TiPd2In in Fm-3m by LDA → elastic stiffness c44 74.97 GPa, Voigt-Reuss-Hill Poisson ratio ν_VRH 0.419
Ba4MgAl in P4/mmm by SevenNet-0 (machine-learned potential) → elastic stiffness c44 2.18 GPa, Voigt-Reuss-Hill Poisson ratio ν_VRH 0.357, polycrystalline longitudinal sound velocity 2.461 km/s, speed of sound (shear waves, polycrystal) 1.159 km/s, Debye temperature (elastic) 106.8 K
Sr2HfSe4 in I4/mmm by SevenNet-l3i5 (machine-learned potential) → elastic stiffness c44 5.97 GPa, Voigt-Reuss-Hill Poisson ratio ν_VRH 0.374, polycrystalline longitudinal sound velocity 3.639 km/s, speed of sound (shear waves, polycrystal) 1.634 km/s, Debye temperature (elastic) 176.8 K
Hf2CN4 in P-3m1 by MACE-MPA-0 (machine-learned potential) → elastic stiffness c44 25.64 GPa, Voigt-Reuss-Hill Poisson ratio ν_VRH 0.385, polycrystalline longitudinal sound velocity 5.025 km/s, speed of sound (shear waves, polycrystal) 2.173 km/s, Debye temperature (elastic) 317.1 K
Zr3NbAl2C2 in P3m1 by PET-OMat-S (machine-learned potential) → elastic stiffness c44 91.33 GPa, Voigt-Reuss-Hill Poisson ratio ν_VRH 0.218, polycrystalline longitudinal sound velocity 6.705 km/s, speed of sound (shear waves, polycrystal) 4.026 km/s, Debye temperature (elastic) 518.9 K
Mo2PtRh in I4/mmm by MACE-MPA-0 (machine-learned potential) → elastic stiffness c44 191.1 GPa, Voigt-Reuss-Hill Poisson ratio ν_VRH 0.273, polycrystalline longitudinal sound velocity 6.004 km/s, speed of sound (shear waves, polycrystal) 3.354 km/s, Debye temperature (elastic) 449.5 K
Rb2CuF5 in P4/mmm by GGA-PBEsol (remark: not the ground state; doubtful) → elastic stiffness c44 13.70 GPa, Voigt-Reuss-Hill Poisson ratio ν_VRH 0.281, polycrystalline longitudinal sound velocity 3.343 km/s, speed of sound (shear waves, polycrystal) 1.845 km/s, Debye temperature (elastic) 233.0 K
Ba2PdAuP2 in P-6m2 by MACE-MPA-0 (machine-learned potential) → elastic stiffness c44 27.33 GPa, Voigt-Reuss-Hill Poisson ratio ν_VRH 0.291, polycrystalline longitudinal sound velocity 3.889 km/s, speed of sound (shear waves, polycrystal) 2.112 km/s, Debye temperature (elastic) 239.0 K
GaB2NP2 in P3m1 by PET-OMAD-S (machine-learned potential) → elastic stiffness c44 98.52 GPa, Voigt-Reuss-Hill Poisson ratio ν_VRH 0.207, calculated Vickers hardness (empirical relation) 17.58 GPa, polycrystalline longitudinal sound velocity 8.912 km/s, speed of sound (shear waves, polycrystal) 5.414 km/s, Debye temperature (elastic) 785.5 K
Ca3AsIBr2 in P4/mmm by SevenNet-0 (machine-learned potential) → elastic stiffness c44 11.89 GPa, Voigt-Reuss-Hill Poisson ratio ν_VRH 0.289, polycrystalline longitudinal sound velocity 4.117 km/s, speed of sound (shear waves, polycrystal) 2.241 km/s, Debye temperature (elastic) 234.7 K
Mg2AsH in R-3m by PET-MAD-S 1.6+D3(BJ) (machine-learned potential) → elastic stiffness c44 12.85 GPa, Voigt-Reuss-Hill Poisson ratio ν_VRH 0.290, polycrystalline longitudinal sound velocity 5.564 km/s, speed of sound (shear waves, polycrystal) 3.028 km/s, Debye temperature (elastic) 361.8 K
ordered Cd0.4Hg0.4Zn0.2S in R3m by Stillinger-Weber (force field) → elastic stiffness c44 27.88 GPa, Voigt-Reuss-Hill Poisson ratio ν_VRH 0.304, polycrystalline longitudinal sound velocity 4.412 km/s, speed of sound (shear waves, polycrystal) 2.340 km/s, Debye temperature (elastic) 270.6 K
Zn2SnS4 in I-42m by LDA → elastic stiffness c44 39.87 GPa, largest normal-mode wavenumber at the simulation cell's Brillouin-zone center 344.4 cm^-1, Voigt-Reuss-Hill Poisson ratio ν_VRH 0.254, polycrystalline longitudinal sound velocity 4.430 km/s, speed of sound (shear waves, polycrystal) 2.544 km/s, Debye temperature (elastic) 305.3 K
Cd6SeS5 in P-62m by PET-OMat-S+D3(BJ) (machine-learned potential) → elastic stiffness c44 7.80 GPa, Voigt-Reuss-Hill Poisson ratio ν_VRH 0.400, polycrystalline longitudinal sound velocity 3.933 km/s, speed of sound (shear waves, polycrystal) 1.603 km/s, Debye temperature (elastic) 196.5 K
AgIn5 in P4/mmm by MACE-MPA-0 (machine-learned potential) → elastic stiffness c44 2.64 GPa, Voigt-Reuss-Hill Poisson ratio ν_VRH 0.440, polycrystalline longitudinal sound velocity 2.398 km/s, speed of sound (shear waves, polycrystal) 0.783 km/s, Debye temperature (elastic) 90.41 K
Zr3ScAg4 in I4mm by MACE-MPA-0 (machine-learned potential) → elastic stiffness c44 63.34 GPa, Voigt-Reuss-Hill Poisson ratio ν_VRH 0.331, polycrystalline longitudinal sound velocity 4.349 km/s, speed of sound (shear waves, polycrystal) 2.187 km/s, Debye temperature (elastic) 268.6 K
ordered Sn0.25Ge0.75Te2 in P-4 by PET-MAD-S 1.6 (machine-learned potential) (remark: doubtful: it relaxed to a cell whose proportions differ from the given one's by over 8%) → elastic stiffness c44 17.75 GPa, Voigt-Reuss-Hill Poisson ratio ν_VRH 0.229, polycrystalline longitudinal sound velocity 2.349 km/s, speed of sound (shear waves, polycrystal) 1.393 km/s, Debye temperature (elastic) 138.9 K
MnSiAl in P4_2/mmc by r²SCAN (remark: doubtful) → elastic stiffness c44 81.76 GPa, Voigt-Reuss-Hill Poisson ratio ν_VRH 0.214, polycrystalline longitudinal sound velocity 7.405 km/s, speed of sound (shear waves, polycrystal) 4.466 km/s, Debye temperature (elastic) 599.5 K
ordered Cd0.6Mg0.4S0.8Se0.2 in R3m by MACE-MPA-0 (machine-learned potential) → elastic stiffness c44 12.62 GPa, Voigt-Reuss-Hill Poisson ratio ν_VRH 0.364, polycrystalline longitudinal sound velocity 4.269 km/s, speed of sound (shear waves, polycrystal) 1.973 km/s, Debye temperature (elastic) 224.0 K
ordered Hg0.8Zn0.2S in I-4m2 by Stillinger-Weber (force field) → elastic stiffness c44 21.58 GPa, Voigt-Reuss-Hill Poisson ratio ν_VRH 0.363, polycrystalline longitudinal sound velocity 3.766 km/s, speed of sound (shear waves, polycrystal) 1.749 km/s, Debye temperature (elastic) 203.4 K
Ca2Zn3STe4 in R3m by MACE-MPA-0 (machine-learned potential) → elastic stiffness c44 6.76 GPa, Voigt-Reuss-Hill Poisson ratio ν_VRH 0.360, polycrystalline longitudinal sound velocity 3.581 km/s, speed of sound (shear waves, polycrystal) 1.674 km/s, Debye temperature (elastic) 175.1 K
CoCuAl2 in P4/mmm by PET-OMat-S (machine-learned potential) → elastic stiffness c44 112.4 GPa, Voigt-Reuss-Hill Poisson ratio ν_VRH 0.309, polycrystalline longitudinal sound velocity 6.203 km/s, speed of sound (shear waves, polycrystal) 3.261 km/s, Debye temperature (elastic) 469.4 K
ZrWMo2 in Fm-3m by GGA-PBEsol → elastic stiffness c44 63.88 GPa, Drude plasma energy ħω_p averaged over directions 7.888 eV, direction-averaged ρλ 6.387 10⁻¹⁶ Ω m², Voigt-Reuss-Hill Poisson ratio ν_VRH 0.342, polycrystalline longitudinal sound velocity 5.383 km/s, speed of sound (shear waves, polycrystal) 2.639 km/s
In3Ga2As2Bi3 in R3m by GGA-PBEsol → elastic stiffness c44 17.20 GPa, Voigt-Reuss-Hill Poisson ratio ν_VRH 0.317, polycrystalline longitudinal sound velocity 3.224 km/s, speed of sound (shear waves, polycrystal) 1.669 km/s, Debye temperature (elastic) 176.2 K
B3GaN4 in P3m1 by SevenNet-0 (machine-learned potential) → elastic stiffness c44 121.6 GPa, Voigt-Reuss-Hill Poisson ratio ν_VRH 0.291, calculated Vickers hardness (empirical relation) 22.83 GPa, polycrystalline longitudinal sound velocity 10.61 km/s, speed of sound (shear waves, polycrystal) 5.760 km/s, Debye temperature (elastic) 990.6 K
Sr2Au in Fm-3m by LDA → elastic stiffness c44 3.55 GPa, Voigt-Reuss-Hill Poisson ratio ν_VRH 0.377
Al6PAs5 in P3m1 by PET-MAD-S 1.6+D3(BJ) (machine-learned potential) → elastic stiffness c44 33.17 GPa, Voigt-Reuss-Hill Poisson ratio ν_VRH 0.262, calculated Vickers hardness (empirical relation) 6.246 GPa, polycrystalline longitudinal sound velocity 6.024 km/s, speed of sound (shear waves, polycrystal) 3.420 km/s, Debye temperature (elastic) 402.8 K
ordered Ba0.5Sr0.5PdZn in P-3m1 by PET-OMAD-S (machine-learned potential) → elastic stiffness c44 21.49 GPa, Voigt-Reuss-Hill Poisson ratio ν_VRH 0.329, polycrystalline longitudinal sound velocity 3.470 km/s, speed of sound (shear waves, polycrystal) 1.753 km/s, Debye temperature (elastic) 202.0 K
Y2Al2Se in R-3m by PET-OMat-S (machine-learned potential) → elastic stiffness c44 48.56 GPa, Voigt-Reuss-Hill Poisson ratio ν_VRH 0.222, polycrystalline longitudinal sound velocity 5.277 km/s, speed of sound (shear waves, polycrystal) 3.155 km/s, Debye temperature (elastic) 363.6 K
LuGaAl2O6 in R3m by MACE-MPA-0 (machine-learned potential) → elastic stiffness c44 112.4 GPa, Voigt-Reuss-Hill Poisson ratio ν_VRH 0.310, polycrystalline longitudinal sound velocity 7.091 km/s, speed of sound (shear waves, polycrystal) 3.721 km/s, Debye temperature (elastic) 561.5 K
PbCd2SSe2 in P-3m1 by GGA-PBEsol → elastic stiffness c44 33.98 GPa, Voigt-Reuss-Hill Poisson ratio ν_VRH 0.320, polycrystalline longitudinal sound velocity 3.781 km/s, speed of sound (shear waves, polycrystal) 1.946 km/s, Debye temperature (elastic) 227.0 K
Hf6N2O in P-31m by SevenNet-0 (machine-learned potential) → elastic stiffness c44 38.09 GPa, Voigt-Reuss-Hill Poisson ratio ν_VRH 0.376, polycrystalline longitudinal sound velocity 4.294 km/s, speed of sound (shear waves, polycrystal) 1.917 km/s, Debye temperature (elastic) 259.2 K